DFT results

When the vacancy-gallium pair (VC–GaSi) in 4H-silicon carbide (P6₃mc) (hexagonal Si site plus cubic (k) C site, M(q = +1) = 0 μ_B, M(q = 0) = 1 μ_B) is calculated with DFT-HSE06, the transition level above valence band (+1/0) is 2.09 eV and the transition level below conduction band (+1/0) is 1.05 eV.

When a native oxygen interstitial (Oᵢ) in hexagonal lanthana (P3̄m1) (charge-state-specific ground-state geometry) is calculated with DD-r²SCAN (remark: not checked against measurements), the transition level above valence band (0/-2) is 2.64 eV, the pressure coefficient of the transition level's height above the valence band (0/-2) is -16 meV/GPa and the pressure coefficient of the transition level's depth below the conduction band (0/-2) is 19 meV/GPa.

We ran DFT-r2SCAN on nitrogen substituting for oxygen in amorphous indium gallium zinc oxide (In:Ga:Zn = 1:3:2) (O site, original bond lengths 1.89 Å (Ga) and 1.99, 1.99, 2.00 Å (Zn)) (remark: a learned potential made the glass; not checked against measurements, and a related check on crystals missed; one site in one model) and found that its transition level above valence band (+1/-1) is 0.86 eV.

When an extra Co atom in amorphous HfO2 (mean over cells' lowest sites) is calculated with DFT-r2SCAN (remark: not checked against measurements; a learned potential made the glass), the transition level above valence band (+3/+2) is 0.98 eV, the transition level above valence band (+2/+1) is 2.49 eV, the transition level above valence band (+1/0) is 3.32 eV and the transition level above valence band (0/-1) is 3.47 eV.

We ran DFT-HSE06 on interstitial Mo in zinc-blende AlAs (F-43m) (remark: a lower state may be missing; less sure for a partly filled d or f shell; this method missed its lab check) and found that its transition level above valence band (+2/+1) is 0.45 eV, its transition level below conduction band (+2/+1) is 1.64 eV, its transition level above valence band (+1/0) is 1.03 eV and its transition level below conduction band (+1/0) is 1.06 eV.

When Ge on Si's site in beta-Si3N4 (P63/m) (net spin 1 μB at charge -1 and 0 μB at charge -2) is calculated with DFT-r2SCAN (remark: one charge is never the lowest (negative U); it has rearranged away from the named sites; this method missed its lab check), the transition level above valence band (-1/-2) is 3.10 eV and the transition level below conduction band (-1/-2) is 1.89 eV.

When a hydrogen interstitial (Hᵢ) in α-aluminum oxide (R3̄c) (charge-state-specific ground-state geometry) is calculated with DFT-r2SCAN (remark: not checked against measurements), the transition level above valence band (+1/-1) is 4.64 eV, the pressure coefficient of the transition level's height above the valence band (+1/-1) is 6 meV/GPa and the pressure coefficient of the transition level's depth below the conduction band (+1/-1) is 43 meV/GPa.

We ran HISS on the vacancy-phosphorus pair (VO–PSi) in alpha-quartz silica (overall spin moment 1 μB when the defect charge is +2, 0 μB when it is +1, metastable arrangement when it is +1) (remark: this method missed its lab check) and found that its transition level above valence band (+2/+1) is 2.58 eV and its transition level below conduction band (+2/+1) is 6.39 eV.

We ran r²SCAN+rVV10 with HSE06 band edges on a silicon dopant on a selenium site (SiSe) in cristobalite-like germanium diselenide (I4̄2d) (remark: a charge may not be stable) and found that its transition level above valence band (+2/+1) is 0.51 eV, its transition level below conduction band (+2/+1) is 1.86 eV, its transition level above valence band (+1/0) is 0.56 eV, its transition level below conduction band (+1/0) is 1.81 eV, its transition level above valence band (0/-1) is 1.43 eV and its transition level below conduction band (0/-1) is 0.94 eV.

When an aluminum interstitial (Alᵢ) in cubic indium(III) oxide is calculated with DD-RSH-CAM + a hydrogenic model with r²SCAN's band mass (remark: a lower state may be missing; the host's gap may be too wide; this method missed its lab check), the transition level above valence band (+3/+2) is 3.45 eV, the transition level below conduction band (+3/+2) is 0.23 eV, the transition level above valence band (+2/+1) is 3.58 eV, the transition level below conduction band (+2/+1) is 0.10 eV, the transition level above valence band (+1/0) is 3.65 eV and the transition level below conduction band (+1/0) is 0.03 eV.

We ran r²SCAN with HSE06 band edges + a hydrogenic model with r²SCAN's band mass on an erbium dopant on a zinc site (ErZn) in B4 zinc oxide (remark: the host's gap may be too narrow; this method missed its lab check; 4f levels left out) and found that its transition level above valence band (+1/0) is 2.51 eV and its transition level below conduction band (+1/0) is 0.03 eV.

We ran DD-RSH-CAM on Si on Dy's site in Dy2O3 (Ia-3) (on the 24d site with 6 O neighbours at a mean 2.28 Å) (remark: a charge may not be stable; the host's gap may be too wide; this method missed its lab check; 4f levels left out) and found that its transition level above valence band (-2/-3) is 6.65 eV and its transition level below conduction band (-2/-3) is 0.08 eV.

We ran dielectric-dependent range-separated hybrid r²SCAN on W_S in free-standing monolayer 2H-WS₂ under 2% biaxial compressive strain (remark: the same atoms are lower as another defect; such values missed their lab check) and found that its transition level above valence band (+1/0) is 1.25 eV, its transition level below conduction band (+1/0) is 1.87 eV, its transition level relative to the vacuum level (+1/0) is -5.11 eV, its transition level above valence band (0/-1) is 2.32 eV, its transition level below conduction band (0/-1) is 0.80 eV and its transition level relative to the vacuum level (0/-1) is -4.04 eV.

When a zirconium dopant on an aluminum site (ZrAl) in aluminum antimonide (AlSb) (F4̄3m) is calculated with G₀W₀@r²SCAN + r²SCAN+rVV10 relaxation energies (remark: spin-orbit coupling matters here, and is left out; less sure for a partly filled d or f shell; not converged with the cell's size; not checked against measurements), the transition level above valence band (+1/0) is 1.10 eV.

When a chromium dopant on a gallium site (CrGa) in IGZO (InGaZnO₄) (P2/m) (cation-ordered structure, total magnetic moment 2 μB for q = +1 and 3 μB for q = 0) is calculated with HISS (remark: this method missed its lab check), the transition level above valence band (+1/0) is 2.12 eV and the transition level below conduction band (+1/0) is 1.92 eV.

When nickel atom replacing selenium in a free-standing 2H-MoSe₂ monolayer is calculated with r²SCAN+rVV10 (remark: such values missed their lab check), the transition level above valence band (+1/0) is -0.22 eV, the transition level below conduction band (+1/0) is 1.79 eV, the transition level relative to the vacuum level (+1/0) is -5.80 eV, the transition level above valence band (0/-1) is 1.46 eV, the transition level below conduction band (0/-1) is 0.11 eV and the transition level relative to the vacuum level (0/-1) is -4.12 eV.

We ran r²SCAN+rVV10 on r²SCAN geometries on one Ru interstitial in carbon-doped oxide (SiCOH) with one in four bridges being CH₂ (averaged over the lowest-energy site in each cell) (remark: not checked against measurements; the glass is a bond-switching model; an electronic state is unsure; inside a band) and found that its transition level above valence band (+3/+2) is -1.30 eV.

When a bismuth dopant on an indium site (BiIn) in zinc-blende indium phosphide is calculated with G₀W₀@r²SCAN + r²SCAN+rVV10 relaxation energies (remark: spin-orbit coupling matters here, and is left out; not converged with the cell's size; not checked against measurements), the transition level above valence band (+1/0) is 0.80 eV.

When the vacancy-silicon pair (VN–SiGa) in wurtzite gallium nitride (P6₃mc) (overall spin moment 1 μB when the defect charge is +3, 0 μB when it is +2, metastable arrangement when it is +3) is calculated with DFT-r2SCAN (remark: one charge is never the lowest (negative U); the pair isn't bound at some charges; one charge would lose its carrier to a band; this method missed its lab check), the transition level above valence band (+3/+2) is -0.44 eV and the transition level below conduction band (+3/+2) is 2.81 eV.

We ran dielectric-dependent range-separated hybrid r²SCAN on an adatom of O on free-standing monolayer ZrNCl (β) (remark: the same atoms are lower as another defect; one charge is never the lowest in HSE06 (negative U); such values missed their lab check) and found that its transition level above valence band (0/-1) is 3.18 eV, its transition level below conduction band (0/-1) is 0.70 eV and its transition level relative to the vacuum level (0/-1) is -4.79 eV.

We ran DFT-HSE06 on Cu on Mo's site in free-standing monolayer 2H-MoTe2 (remark: such values missed their lab check) and found that its transition level above valence band (+2/+1) is -0.35 eV, its transition level below conduction band (+2/+1) is 1.92 eV, its transition level relative to the vacuum level (+2/+1) is -5.56 eV, its transition level above valence band (+1/0) is 0.31 eV, its transition level below conduction band (+1/0) is 1.26 eV and its transition level relative to the vacuum level (+1/0) is -4.91 eV.

When the hydrogen-vacancy pair (Hᵢ–V(N)) in w-aluminum nitride (charge-state-specific ground-state geometry) is calculated with DFT-r2SCAN (remark: not checked against measurements), the transition level above valence band (0/-1) is 4.15 eV, the pressure coefficient of the transition level's height above the valence band (0/-1) is 6 meV/GPa and the pressure coefficient of the transition level's depth below the conduction band (0/-1) is 36 meV/GPa.

We ran G₀W₀@r²SCAN + r²SCAN+rVV10 relaxation energies on a gallium dopant on a boron site (GaB) in h-boron nitride (P6₃/mmc) (remark: may be too deep; the host's gap may be too narrow; not converged with the cell's size; not checked against measurements) and found that its transition level above valence band (0/-2) is 5.13 eV.

We ran DFT-HSE06 on a carbon dopant on an aluminum site (CAl) in α-aluminium fluoride (R3̄c) (remark: the host's gap may be too narrow; this method missed its lab check) and found that its transition level above valence band (-1/-2) is 8.14 eV, its transition level below conduction band (-1/-2) is 2.39 eV, its transition level above valence band (-2/-3) is 9.03 eV and its transition level below conduction band (-2/-3) is 1.50 eV.

We ran DD-RSH-CAM on a phosphorus interstitial (Pᵢ) in diamond cubic silicon (remark: a lower state may be missing; a charge may not be stable; this method missed its lab check) and found that its transition level above valence band (+1/0) is 0.63 eV, its transition level below conduction band (+1/0) is 0.46 eV, its transition level above valence band (0/-1) is 0.68 eV and its transition level below conduction band (0/-1) is 0.41 eV.

We ran dielectric-dependent range-separated hybrid r²SCAN on I substituting for Se in free-standing monolayer InSe (remark: depends on the cell's size; such values missed their lab check) and found that its transition level above valence band (0/-1) is 2.39 eV, its transition level below conduction band (0/-1) is 0.79 eV and its transition level relative to the vacuum level (0/-1) is -4.56 eV.

We ran DD-r²SCAN on the fluorine-aluminum pair (FO–AlHf) in o-hafnia (Pca2₁) (charge-state-specific ground-state geometry) (remark: its two charges lie on unlike sites or axes; not checked against measurements) and found that its transition level above valence band (0/-2) is 6.03 eV, its pressure coefficient of the transition level's height above the valence band (0/-2) is -1 meV/GPa and its pressure coefficient of the transition level's depth below the conduction band (0/-2) is 12 meV/GPa.

When a boron dopant on an oxygen site (BO) in hafnon (hafnium silicate) is calculated with DD-RSH-CAM (remark: a charge may not be stable), the transition level above valence band (+3/+2) is 4.86 eV, the transition level below conduction band (+3/+2) is 4.00 eV, the transition level above valence band (+2/+1) is 4.99 eV and the transition level below conduction band (+2/+1) is 3.87 eV.

When interstitial N in In3AlAs4 (P-43m) (an ordered alloy) is calculated with r²SCAN+rVV10 with HSE06 band edges + a polaron self-interaction correction (remark: a lower state may be missing; spin-orbit coupling matters here, and is left out; may be too deep; a charge may not be stable), the transition level above valence band (0/-1) is 0.99 eV and the transition level below conduction band (0/-1) is 0.04 eV.

When a chromium dopant on a gallium site (CrGa) in GaAl₇N₈ (Cm) (ordered alloy) is calculated with r²SCAN with HSE06 band edges (remark: less sure for a partly filled d or f shell; a charge may not be stable; an unsure finite-size correction; the host's gap may be too narrow; this method missed its lab check), the transition level above valence band (+3/+2) is 0.11 eV and the transition level below conduction band (+3/+2) is 5.12 eV.

When a nickel dopant on a molybdenum site (NiMo) in molybdenite (molybdenum disulphide) (P6₃/mmc) is calculated with G₀W₀@r²SCAN + r²SCAN+rVV10 relaxation energies (remark: less sure for a partly filled d or f shell; a charge may not be stable; a lower state may be missing; not converged with the cell's size; not checked against measurements), the transition level above valence band (-1/-2) is 1.28 eV.

When the vacancy-boron pair (VSi–BSi) in zinc-blende SiGe (F4̄3m) (alloy with ordered site occupancies, energetically preferred defect structure taken separately for each charge) is calculated with DFT-r2SCAN (remark: the spin is unsure; the pair may not be bound; not checked against measurements), the transition level above valence band (-1/-2) is 0.62 eV, the pressure coefficient of the transition level's height above the valence band (-1/-2) is -11 meV/GPa and the pressure coefficient of the transition level's depth below the conduction band (-1/-2) is -7 meV/GPa.